When Zr2Ni2Zn3 in C2/m, #12 is calculated with r2SCAN meta-GGA, the principal EFG component Vzz at the Zr site is -1.84 ×10²¹ V/m², the asymmetry parameter of the electric field gradient at Zr is 0.55, the abs(CQ) for Zr is 7.82 MHz, the highest Zr NQR frequency is 2.23 MHz, the principal EFG component Vzz at the Ni site is 3.66 ×10²¹ V/m² and the asymmetry parameter of the electric field gradient at Ni is 0.13.
We ran r2SCAN meta-GGA on YScTeO6 in P-31c, #163 and found that its principal EFG component Vzz at the Te site is 1.61 ×10²¹ V/m², its asymmetry parameter of the electric field gradient at Te is 0.00, its principal EFG component Vzz at the O site is 10.5 ×10²¹ V/m², its asymmetry parameter of the electric field gradient at O is 0.28, its abs(CQ) for O is 6.47 MHz and its highest O NQR frequency is 1.91 MHz.
We ran r2SCAN meta-GGA on Ca4ZrPd5 in P4/mmm, #123 and found that its principal EFG component Vzz at the Zr site is 5.49 ×10²¹ V/m², its asymmetry parameter of the electric field gradient at Zr is 0.00, its abs(CQ) for Zr is 23.3 MHz and its highest Zr NQR frequency is 7.00 MHz.
When SrNbTeO6 in P-31c, #163 is calculated with r2SCAN meta-GGA, the principal EFG component Vzz at the Sr site is -0.62 ×10²¹ V/m², the asymmetry parameter of the electric field gradient at Sr is 0.00, the abs(CQ) for Sr is 4.54 MHz, the highest Sr NQR frequency is 0.756 MHz, the principal EFG component Vzz at the Nb site is 0.20 ×10²¹ V/m² and the asymmetry parameter of the electric field gradient at Nb is 0.00.
When Sc3RhAl3Ge2 in P-62m is calculated with r2SCAN meta-GGA, the principal EFG component Vzz at the Sc site is 1.31 ×10²¹ V/m², the asymmetry parameter of the electric field gradient at Sc is 0.91, the abs(CQ) for Sc is 6.97 MHz, the highest Sc NQR frequency is 1.36 MHz, the principal EFG component Vzz at the Rh site is 1.58 ×10²¹ V/m² and the asymmetry parameter of the electric field gradient at Rh is 0.00.
When SrAu10Sn in Pmmm is calculated with r2SCAN meta-GGA, the principal EFG component Vzz at the Sr site is 4.29 ×10²¹ V/m², the asymmetry parameter of the electric field gradient at Sr is 0.30, the abs(CQ) for Sr is 31.7 MHz, the highest Sr NQR frequency is 5.24 MHz, the principal EFG component Vzz at the Sn site is 10.0 ×10²¹ V/m² and the asymmetry parameter of the electric field gradient at Sn is 0.50.
When MgCoF6 in R-3 is calculated with r²SCAN+U, the principal EFG component Vzz at the Mg site is -0.13 ×10²¹ V/m², the asymmetry parameter of the electric field gradient at Mg is 0.00, the abs(CQ) for Mg is 0.627 MHz, the highest Mg NQR frequency is 0.188 MHz, the principal EFG component Vzz at the Co site is 14.1 ×10²¹ V/m² and the asymmetry parameter of the electric field gradient at Co is 0.00.
We ran r²SCAN+rVV10 on KNa2BiCl6 in R3, #146 and found that its principal EFG component Vzz at the K site is 0.77 ×10²¹ V/m², its asymmetry parameter of the electric field gradient at K is 0.00, its abs(CQ) for K is 1.12 MHz, its highest K NQR frequency is 0.559 MHz, its principal EFG component Vzz at the Bi site is -2.54 ×10²¹ V/m² and its asymmetry parameter of the electric field gradient at Bi is 0.00.
When Ca2Au3Si in Pmm2, #25 is calculated with r2SCAN meta-GGA, the principal EFG component Vzz at the Si site is 5.10 ×10²¹ V/m² and the asymmetry parameter of the electric field gradient at Si is 0.29.
We ran r²SCAN+rVV10 on Cs3AcSb2O6 in P-3m1, #164 and found that its principal EFG component Vzz at the Ac site is -3.69 ×10²¹ V/m², its asymmetry parameter of the electric field gradient at Ac is 0.00, its principal EFG component Vzz at the Sb site is -29.7 ×10²¹ V/m², its asymmetry parameter of the electric field gradient at Sb is 0.00, its abs(CQ) for Sb is 390 MHz and its highest Sb NQR frequency is 117 MHz.
When LaVNiP2 in I-4m2, #119 is calculated with r2SCAN meta-GGA, the principal EFG component Vzz at the P site is -3.32 ×10²¹ V/m² and the asymmetry parameter of the electric field gradient at P is 0.56.
We ran r2SCAN meta-GGA on CdTcO4Br in C2/m, #12 and found that its principal EFG component Vzz at the Br site is -23.7 ×10²¹ V/m², its asymmetry parameter of the electric field gradient at Br is 0.23, its abs(CQ) for Br is 177 MHz and its highest Br NQR frequency is 89.3 MHz.
When CsAg2Br2F in P21/m, #11 is calculated with r²SCAN+rVV10, the principal EFG component Vzz at the F site is -6.61 ×10²¹ V/m² and the asymmetry parameter of the electric field gradient at F is 0.15.
When Hf8Bi in I4/mmm, #139 is calculated with r2SCAN meta-GGA, the principal EFG component Vzz at the Bi site is -12.8 ×10²¹ V/m², the asymmetry parameter of the electric field gradient at Bi is 0.00, the abs(CQ) for Bi is 131 MHz and the highest Bi NQR frequency is 21.9 MHz.
When RbKPaBr6 in P-31c, #163 is calculated with r²SCAN+rVV10, the principal EFG component Vzz at the Rb site is 1.61 ×10²¹ V/m², the asymmetry parameter of the electric field gradient at Rb is 0.00, the abs(CQ) for Rb is 5.19 MHz, the highest Rb NQR frequency is 2.60 MHz, the principal EFG component Vzz at the K site is 0.66 ×10²¹ V/m² and the asymmetry parameter of the electric field gradient at K is 0.00.
When Ti3RhAl2N in Fd-3m, #227 is calculated with r2SCAN meta-GGA, the principal EFG component Vzz at the Al site is 0.31 ×10²¹ V/m², the asymmetry parameter of the electric field gradient at Al is 0.00, the abs(CQ) for Al is 1.10 MHz, the highest Al NQR frequency is 0.331 MHz, the principal EFG component Vzz at the N site is -0.44 ×10²¹ V/m² and the asymmetry parameter of the electric field gradient at N is 0.00.
When Y2Rh5As2 in P4/mmm, #123 is calculated with r2SCAN meta-GGA, the principal EFG component Vzz at the As site is 13.2 ×10²¹ V/m², the asymmetry parameter of the electric field gradient at As is 0.00, the abs(CQ) for As is 99.6 MHz and the highest As NQR frequency is 49.8 MHz.
When Ga7Al2 in P-31m, #162 is calculated with r2SCAN meta-GGA, the principal EFG component Vzz at the Al site is 0.45 ×10²¹ V/m², the asymmetry parameter of the electric field gradient at Al is 0.00, the abs(CQ) for Al is 1.58 MHz and the highest Al NQR frequency is 0.475 MHz.
When HfTiMnFe in P4mm, #99 is calculated with r2SCAN meta-GGA, the principal EFG component Vzz at the Hf site is -4.94 ×10²¹ V/m², the asymmetry parameter of the electric field gradient at Hf is 0.00, the abs(CQ) for Hf is 403 MHz, the highest Hf NQR frequency is 86.3 MHz, the principal EFG component Vzz at the Ti site is 0.52 ×10²¹ V/m² and the asymmetry parameter of the electric field gradient at Ti is 0.00.
When BaSi(PO4)2 in C2/m, #12 is calculated with r2SCAN meta-GGA, the principal EFG component Vzz at the Ba site is -9.12 ×10²¹ V/m², the asymmetry parameter of the electric field gradient at Ba is 0.35, the abs(CQ) for Ba is 52.0 MHz, the highest Ba NQR frequency is 26.5 MHz, the principal EFG component Vzz at the Si site is -1.26 ×10²¹ V/m² and the asymmetry parameter of the electric field gradient at Si is 0.46.
When Hf5ZrFe6 in Cmmm is calculated with r2SCAN meta-GGA, the principal EFG component Vzz at the Zr site is 0.82 ×10²¹ V/m², the asymmetry parameter of the electric field gradient at Zr is 0.20, the abs(CQ) for Zr is 3.47 MHz and the highest Zr NQR frequency is 1.03 MHz.
When CsBaPuCl6 in P-31c is calculated with r²SCAN+U, the principal EFG component Vzz at the Cs site is 0.77 ×10²¹ V/m², the asymmetry parameter of the electric field gradient at Cs is 0.47, the abs(CQ) for Cs is 0.064 MHz, the highest Cs NQR frequency is 0.013 MHz, the principal EFG component Vzz at the Ba site is 5.94 ×10²¹ V/m² and the asymmetry parameter of the electric field gradient at Ba is 0.14.
When HfRhCu in Cmcm, #63 is calculated with r2SCAN meta-GGA, the principal EFG component Vzz at the Hf site is 12.3 ×10²¹ V/m², the asymmetry parameter of the electric field gradient at Hf is 0.16, the abs(CQ) for Hf is 1004 MHz, the highest Hf NQR frequency is 215 MHz, the principal EFG component Vzz at the Rh site is -5.07 ×10²¹ V/m² and the asymmetry parameter of the electric field gradient at Rh is 0.22.
When LiMnO(PO4) in P-1, #2 is calculated with r²SCAN+U, the principal EFG component Vzz at the Li site is 0.158 ×10²¹ V/m², the asymmetry parameter of the electric field gradient at Li is 0.98, the abs(CQ) for Li is 0.153 MHz, the highest Li NQR frequency is 0.088 MHz, the principal EFG component Vzz at the P site is -0.68 ×10²¹ V/m² and the asymmetry parameter of the electric field gradient at P is 1.
When Ce7Ni3 in P63mc is calculated with r2SCAN meta-GGA, the principal EFG component Vzz at the Ni site is 6.30 ×10²¹ V/m², the asymmetry parameter of the electric field gradient at Ni is 0.75, the abs(CQ) for Ni is 24.7 MHz and the highest Ni NQR frequency is 13.4 MHz.
We ran r2SCAN meta-GGA on Ni4RhCu4 in I4/mmm and found that its principal EFG component Vzz at the Cu site is -0.49 ×10²¹ V/m², its asymmetry parameter of the electric field gradient at Cu is 0.28, its abs(CQ) for Cu is 2.61 MHz and its highest Cu NQR frequency is 1.32 MHz.
When La4CoZn3 in P4/mmm is calculated with r2SCAN meta-GGA, the principal EFG component Vzz at the Co site is -0.64 ×10²¹ V/m², the asymmetry parameter of the electric field gradient at Co is 0.00, the abs(CQ) for Co is 6.54 MHz and the highest Co NQR frequency is 1.40 MHz.
We ran r2SCAN meta-GGA on Sc3Mg in P63/mmc, #194 and found that its principal EFG component Vzz at the Sc site is 0.68 ×10²¹ V/m², its asymmetry parameter of the electric field gradient at Sc is 0.08, its abs(CQ) for Sc is 3.61 MHz, its highest Sc NQR frequency is 0.774 MHz and its principal EFG component Vzz at the Mg site is 0.02 ×10²¹ V/m².
When Ca5LaTl6 in Cmmm, #65 is calculated with r2SCAN meta-GGA, the principal EFG component Vzz at the La site is -1.65 ×10²¹ V/m², the asymmetry parameter of the electric field gradient at La is 0.74, the abs(CQ) for La is 8.21 MHz and the highest La NQR frequency is 1.66 MHz.
We ran r2SCAN meta-GGA on Mo3CrGa2C2 in P3m1, #156 and found that its principal EFG component Vzz at the Cr site is 1.39 ×10²¹ V/m², its asymmetry parameter of the electric field gradient at Cr is 0.00, its abs(CQ) for Cr is 5.04 MHz and its highest Cr NQR frequency is 2.52 MHz.
We ran r²SCAN+U on SrFeOsO6 in P312 and found that its principal EFG component Vzz at the O site is 3.81 ×10²¹ V/m², its asymmetry parameter of the electric field gradient at O is 0.66, its abs(CQ) for O is 2.36 MHz and its highest O NQR frequency is 0.661 MHz.
When Ti3Al in Pm-3n, #223 is calculated with r2SCAN meta-GGA, the principal EFG component Vzz at the Ti site is 4.47 ×10²¹ V/m², the asymmetry parameter of the electric field gradient at Ti is 0.04, the abs(CQ) for Ti is 26.7 MHz, the highest Ti NQR frequency is 5.72 MHz and the principal EFG component Vzz at the Al site is 0.02 ×10²¹ V/m².